DFT results

1. Ir4Cu2Ga9 (P31m), (11-20) surface: r²SCAN γ_surf 1.21 J m⁻²
2. (11-26)-oriented N1 O1 Ti3 surface (#161): r2SCAN+rVV10 γ_surf 2.48 J m⁻²
3. (211)-oriented Bi3 In4 Pb1 surface (#140): r2SCAN+rVV10 γ_surf 0.50 J m⁻²
4. (111)-oriented Bi3 O8 Sb1 surface (#2): r²SCAN γ_surf 0.84 J m⁻²
5. (01-18)-oriented Co2 Ge1 Mn2 Ni2 Sn1 surface (#166): r²SCAN γ_surf 1.59 J m⁻²
6. (100)-oriented O3 Ta1 Ti2 surface (#123): r²SCAN γ_surf 1.63 J m⁻²
7. (010)-oriented Cu2 S4 Ta1 Tl1 surface (#40): r²SCAN γ_surf 0.12 J m⁻²
8. Cu6Al19Se32 (P-42m), (110) surface: r²SCAN γ_surf 0.52 J m⁻²
9. (001)-oriented Cs1 Mo4 N5 surface (#123): r²SCAN γ_surf 0.36 J m⁻²
10. CoRuSbTe3 (P21), (001) surface, no spin: r2SCAN+rVV10 γ_surf 0.92 J m⁻²
11. (113)-oriented Bi1 Br2 Cl1 S1 Se3 W2 surface (#5): r²SCAN (remark: may be polar) γ_surf 0.36 J m⁻²
12. (2-1-13)-oriented I6 Pt1 Sn1 surface (#148): r2SCAN+rVV10 γ_surf 0.30 J m⁻²
13. calcium metaborate (CaB2O4) (#173), (0001) slab: r²SCAN γ_surf 1.16 J m⁻²
14. Ag3SbS4 (Pmn21), (110) surface: r²SCAN (remark: perhaps lowered by a distortion) γ_surf 0.16 J m⁻²
15. (10-1)-oriented Mg5 S1 Se3 Te1 surface (#4): r²SCAN γ_surf 0.48 J m⁻²
16. (213)-oriented chalcopyrite zinc germanium diphosphide surface (#122): r²SCAN γ_surf 1.00 J m⁻²
17. (01-12)-oriented Hf2 Mg1 N2 Se2 surface (#166): r2SCAN+rVV10 γ_surf 1.09 J m⁻²
18. (10-11)-oriented Ho7 Pt3 surface (#186): r²SCAN γ_surf 1.14 J m⁻²
19. (100)-oriented Be1 Te4 Zn3 surface (#215): r²SCAN γ_surf 0.50 J m⁻²
20. NbMoN3 (Cmcm), (010) surface: r²SCAN γ_surf 1.64 J m⁻²
21. lanthanum stannate (La2Sn2O7) (#227), (331) slab: r²SCAN (remark: may be polar) γ_surf 1.42 J m⁻²
22. (021)-oriented Ge1 O6 Sn2 surface (#60): r2SCAN+rVV10 γ_surf 1.74 J m⁻²
23. (010)-oriented Bi2 O32 Sn23 Sr7 surface (#1): r²SCAN (remark: may be polar) γ_surf 0.37 J m⁻²
24. WSi (P4/mmm), (110) surface: r²SCAN γ_surf 2.54 J m⁻²
25. Ba2Sc2O5 (Pbam), (210) surface: r²SCAN γ_surf 0.95 J m⁻²
26. (141)-oriented Cu1 In1 Pt2 Sn2 Ti3 surface (#44): r²SCAN (remark: may be polar) γ_surf 1.86 J m⁻²
27. (100)-oriented Al3 Co1 Ti2 surface (#115): r²SCAN γ_surf 2.06 J m⁻²
28. (112)-oriented Ag5 Cu1 In2 surface (#123): r²SCAN γ_surf 0.76 J m⁻²
29. AgPt2O6 (P42/mnm), (210) surface: r²SCAN γ_surf 1.26 J m⁻²
30. Y17Zr20N40 (R3m), (0001) surface: r²SCAN γ_surf 0.91 J m⁻²
31. LiCa7Mg15GaO24 (P3m1), (10-12) surface: r²SCAN γ_surf 0.82 J m⁻²
32. (40-1)-oriented Cu4 Mg4 Ni1 O9 surface (#8): r²SCAN γ_surf 0.96 J m⁻²